Calculated properties

According to HSE06-D3(BJ)//r2SCAN+rVV10, the reaction SiHCl3(g) → SiHCl2* + Cl* (dissociative adsorption; the two halves go to the two atoms of one dimer) at whichever two nearby dimer atoms give the lowest path (bare Si and bare Si) on bare Si(001)-(2×1) surface, biaxial strain −3.0% (lateral cell area of 2.22 nm²) (remark: not checked against measurements) has an adsorption energy of the reactant before it reacts (negative values mean binding) of -0.58 eV and an energy of the product relative to the separated reactants of -2.64 eV.